DFT results

crystal; method; remark; result
amorphous Bi/W-doped TiO₂ (10 cation % Bi and 5 cation % W); r²SCAN+rVV10; a learned potential made the glass; "average Bi Born effective charge Z* 4.83 e; average O Born effective charge Z* -2.70 e; average Ti Born effective charge Z* 5.35 e; average W Born effective charge Z* 7.11 e"
amorphous germanium-tellurium-selenium (40 at.% Ge, 22 at.% Te and 38 at.% Se); r²SCAN+rVV10; a learned potential made the glass; "average Ge Born effective charge Z* 2.27 e; average Se Born effective charge Z* -1.68 e; average Te Born effective charge Z* -1.21 e"
amorphous Si₀.₃₅₃B₀.₁₇₆N₀.₄₇₁:H (15 at.% H, density 2.541 g/cm³); r²SCAN+rVV10; a learned potential made the glass; "average B Born effective charge Z* 1.84 e; average H Born effective charge Z* -0.45 e; average N Born effective charge Z* -2.49 e; average Si Born effective charge Z* 2.62 e"
amorphous In-Si-Ge-O (cation ratio In:Si:Ge = 66:22:12); r²SCAN+rVV10; a learned potential made the glass; "average Ge Born effective charge Z* 3.38 e; average In Born effective charge Z* 3.23 e; average O Born effective charge Z* -1.96 e; average Si Born effective charge Z* 3.26 e"
amorphous Ti74Nb20Bi6 oxide; r²SCAN+rVV10; a learned potential made the glass; "average Bi Born effective charge Z* 4.71 e; average Nb Born effective charge Z* 6.17 e; average O Born effective charge Z* -2.67 e; average Ti Born effective charge Z* 5.36 e"
amorphous Zr-Mg-La-O (cation ratio Zr:Mg:La = 57:29:14); r²SCAN+rVV10; a learned potential made the glass; "average La Born effective charge Z* 4.19 e; average Mg Born effective charge Z* 2.12 e; average O Born effective charge Z* -2.45 e; average Zr Born effective charge Z* 4.94 e"
amorphous germanium-tellurium-selenium (34 at.% Ge, 16 at.% Te and 50 at.% Se); r²SCAN+rVV10; a learned potential made the glass; "average Ge Born effective charge Z* 2.35 e; average Se Born effective charge Z* -1.45 e; average Te Born effective charge Z* -0.46 e"
amorphous IGO (In:Ga = 52:48); r²SCAN+rVV10; a learned potential made the glass; "average Ga Born effective charge Z* 2.98 e; average In Born effective charge Z* 3.26 e; average O Born effective charge Z* -2.08 e"
amorphous Zr-Y-O (cation ratio Zr:Y = 69:31); r²SCAN+rVV10; a learned potential made the glass; "average O Born effective charge Z* -2.54 e; average Y Born effective charge Z* 3.92 e; average Zr Born effective charge Z* 5.02 e"
amorphous Zr-Hf-Lu-O (cation ratio Zr:Hf:Lu = 54:38:8); r²SCAN+rVV10; a learned potential made the glass; "average Hf Born effective charge Z* 5.06 e; average Lu Born effective charge Z* 3.89 e; average O Born effective charge Z* -2.57 e; average Zr Born effective charge Z* 5.16 e"
amorphous germanium-arsenic-antimony-tellurium (7 at.% Ge, 7 at.% As, 23 at.% Sb and 63 at.% Te); r²SCAN+rVV10; a learned potential made the glass; "average As Born effective charge Z* 0.89 e; average Ge Born effective charge Z* 2.24 e; average Sb Born effective charge Z* 3.60 e; average Te Born effective charge Z* -1.65 e"
amorphous ZrO2; r²SCAN+rVV10; a learned potential made the glass; "average O Born effective charge Z* -2.59 e; average Zr Born effective charge Z* 5.18 e"
amorphous Si₂₄.₁O₅₇.₄Na₁₈.₅; r²SCAN+rVV10; a learned potential made the glass; "average Na Born effective charge Z* 1.06 e; average O Born effective charge Z* -1.60 e; average Si Born effective charge Z* 3.01 e"
amorphous Hf60Si40 oxynitride with 50% N; r²SCAN+rVV10; a learned potential made the glass; "average Hf Born effective charge Z* 4.68 e; average N Born effective charge Z* -2.82 e; average O Born effective charge Z* -2.37 e; average Si Born effective charge Z* 3.40 e"
amorphous Al-Ge-Zr-O (cation ratio Al:Ge:Zr = 48:40:12); r²SCAN+rVV10; a learned potential made the glass; "average Al Born effective charge Z* 2.89 e; average Ge Born effective charge Z* 3.47 e; average O Born effective charge Z* -1.91 e; average Zr Born effective charge Z* 4.72 e"
amorphous Si-Al-Mg-O (cation ratio Si:Al:Mg = 55:34:11); r²SCAN+rVV10; a learned potential made the glass; "average Al Born effective charge Z* 2.69 e; average Mg Born effective charge Z* 2.03 e; average O Born effective charge Z* -1.67 e; average Si Born effective charge Z* 3.15 e"